Calculated properties

Q: What does rev-vdW-DF2//r2SCAN+rVV10 give for the reaction O-H* + HfCpCl3 → O-HfCl3* + CpH (HfCpCl3 = trichloro(cyclopentadienyl)hafnium) at a full inhibitor layer of (dimethylamino)trimethylsilane (bound by SiMe3(NMe2) + H* → SiC3H9* + C2H7N; 2.8 per nm²), less one molecule per cell, on amorphous SiO$_2$ surface bearing 4.1 OH groups per nm² (1.45 nm² of surface per supercell) (remark: not checked against measurements; one patch of a glass that a learned potential made; the slab has a lower form)?
A: The transition-state energy relative to the separated reactants is 0.80 eV, the energy barrier with respect to the adsorbed state is 1.48 eV, the inhibitor-induced shift in transition-state energy (inhibited minus uninhibited surface, each at its best site) is 0.63 eV, the ΔE$_{rxn}$ (separated reactants → adsorbed products) is -0.35 eV and the reaction energy including product desorption, relative to the separated reactants is 0.05 eV.

Task: estimate the optB88-vdW//r2SCAN+rVV10 result for the reaction [C6H5O]* + MoCl5 → Cl* + [C6H5O]MoCl4 at a full inhibitor layer of phenol (bound by phenol + OH* → C6H5O* + H2O; 3.6 per nm²), less one molecule per cell, on amorphous Al$_2$O$_3$ surface bearing 7.2 OH groups per nm² (1.11 nm² of surface per supercell) (remark: not checked against measurements; from a constrained structure, not a true saddle; one patch of a glass that a learned potential made; the products lie above the transition state; the slab has a lower form).
Answer: transition-state energy relative to the separated reactants -0.47 eV

Q: What does optB88-vdW//r2SCAN+rVV10 give for the reaction Hf(NMe2)4 → C8H23HfN4* + H* (by C-H scission; Hf(NMe2)4 = tetrakis(dimethylamido)hafnium) at a full inhibitor layer of butanoic acid (bound by nPrCOOH → C4H7O2* + ½ H2; 6.3 per nm²), less one molecule per cell, on pristine Ru(0001) (1.57 nm² of surface per supercell) (remark: not checked against measurements)?
A: The transition-state energy relative to the separated reactants is 1.61 eV, the energy barrier with respect to the adsorbed state is 2.38 eV and the inhibitor-induced shift in transition-state energy (inhibited minus uninhibited surface, each at its best site) is 4.33 eV.

Q: What does HSE06-D3(BJ)//r2SCAN+rVV10 give for the reaction N-H* + HfCl4 → N-HfCl3* + HCl at a full inhibitor layer of HCOOH (bound by HCOOH + NH2* → CHO2* + NH3; 4.3 per nm²) on a-Si$_3$N$_4$ with 4.3 NH$_2$/nm² and 4.3 NH/nm² (1.16 nm² of surface per supercell) (remark: not checked against measurements; its edge-sharing tetrahedra may be unusually reactive; one patch of a glass that a learned potential made; the slab has a lower form)?
A: The transition-state energy relative to the separated reactants is 0.08 eV, the energy barrier with respect to the adsorbed state is 1.75 eV, the inhibitor-induced shift in transition-state energy (inhibited minus uninhibited surface, each at its best site) is 1.58 eV and the reaction energy including product desorption, relative to the separated reactants is 0.01 eV.

Q: What does r2SCAN+rVV10 give for the reaction HfCl4 → HfCl3* + Cl* at a full inhibitor layer of (dimethylamino)trimethylsilane (bound by SiMe3(NMe2) → SiC5H14N* + ½ H2; 0.9 per nm²) on adsorbate-free (010) face of NiSi (Miller indices referred to the Pnma cell with b shortest) (1.13 nm² of surface per supercell) (remark: not checked against measurements; the slab has a lower form)?
A: The transition-state energy relative to the separated reactants is -1.08 eV, the energy barrier with respect to the adsorbed state is 0.67 eV, the inhibitor-induced shift in transition-state energy (inhibited minus uninhibited surface, each at its best site) is 0.66 eV and the ΔE$_{rxn}$ (separated reactants → adsorbed products) is -1.59 eV.

Task: estimate the optB88-vdW//r2SCAN+rVV10 result for the reaction Ru(EtCp)2 → Ru(EtCp)* + EtCp* (Ru(EtCp)2 = bis(ethylcyclopentadienyl)ruthenium) at a full inhibitor layer of hexanethiol (bound by HexSH → C6H13S* + ½ H2; 6.1 per nm²), less one molecule per cell, on pristine Cu(111) (1.48 nm² of surface per supercell) (remark: not checked against measurements; from a constrained structure, not a true saddle; the inhibitors move aside, over an unknown barrier).
Answer: transition-state energy relative to the separated reactants 5.57 eV, energy barrier with respect to the adsorbed state 6.42 eV and inhibitor-induced shift in transition-state energy (inhibited minus uninhibited surface, each at its best site) 5.80 eV

Task: estimate the optB88-vdW//r2SCAN+rVV10 result for the reaction [CH3O3S]* + MoCl5 → Cl* + [CH3O3S]MoCl4* at a full inhibitor layer of methanesulfonic acid (bound by MeSO3H → CH3SO3* + ½ H2; 5.9 per nm²), less one molecule per cell, on bare Mo(110) (1.54 nm² cell) (remark: not checked against measurements; the reference layer relaxed to a lower form; the top may be a constrained point on the way into the layer).
Answer: transition-state energy relative to the separated reactants -0.83 eV

Q: What does rev-vdW-DF2//r2SCAN+rVV10 give for the reaction HfCp(NMe2)3 → Hf(C5H5)(NMe2)2* + NMe2* (HfCp(NMe2)3 = (cyclopentadienyl)tris(dimethylamido)hafnium) at a full inhibitor layer of butylamine (bound by BuNH2 → C4H10N* + ½ H2; 6.1 per nm²), less one molecule per cell, on pristine W(110) (1.48 nm² of surface per supercell) (remark: not checked against measurements; from a constrained structure, not a true saddle)?
A: The transition-state energy relative to the separated reactants is 7.15 eV, the energy barrier with respect to the adsorbed state is 7.78 eV and the inhibitor-induced shift in transition-state energy (inhibited minus uninhibited surface, each at its best site) is 9.53 eV.

Q: What does rev-vdW-DF2 on r2SCAN+rVV10 geometries give for the reaction Si-H + H2 → Si-H + H2 of one molecule with one Si-H bond in hydrogenated amorphous silicon (a-Si:H) containing 10% hydrogen (H$_{12}$Si$_{108}$ supercell) (at one 1.49 Å bond picked for a low transition state, with the attacked Si bonded to 2 H and 2 Si, and the leaving H to 1 Si) (remark: barely checked against measurements; a learned potential made the glass; other bonds change too; some cells of the glass have a lower form; probably about 0.2 eV too low, to judge by coupled cluster on molecules; the highest of 2 saddles; a higher saddle may lie on the way)?
A: The TS energy (relative to the isolated molecule and bare glass) is 1.78 eV.

Task: estimate the optB88-vdW//r2SCAN+rVV10 result for the reaction Mo(C6H6)2 → C12H11Mo* + H* (by C-H scission, on the surface's metal atoms) at a full inhibitor layer of acetylacetone (enol) (bound by Hacac → C5H7O2* + ½ H2; 3.4 per nm²), less one molecule per cell, on bare TiN(100) slab (1.78 nm² of surface per supercell) (remark: not checked against measurements; a structure isn't fully relaxed; from a constrained structure, not a true saddle).
Answer: transition-state energy relative to the separated reactants 2.44 eV and inhibitor-induced shift in transition-state energy (inhibited minus uninhibited surface, each at its best site) 2.12 eV

Q: What does HSE06-D3(BJ)//r2SCAN+rVV10 give for the reaction O-[C5H13O2Si]* + HfCp(NMe2)3 → O-Hf(C5H5)(NMe2)2* + [C5H13O2Si]NMe2* (HfCp(NMe2)3 = (cyclopentadienyl)tris(dimethylamido)hafnium) at a full inhibitor layer of trimethoxy(propyl)silane (bound by Si(nPr)(OMe)3 + H* → SiC5H13O2* + CH4O; 2.5 per nm²), less one molecule per cell, on amorphous HfO2 with 6.7 OH per nm² (1.19 nm² cell) (remark: not checked against measurements; a higher saddle may lie on the way; an unconfirmed saddle; one patch of a glass that a learned potential made)?
A: The transition-state energy relative to the separated reactants is 0.99 eV and the energy barrier with respect to the adsorbed state is 2.13 eV.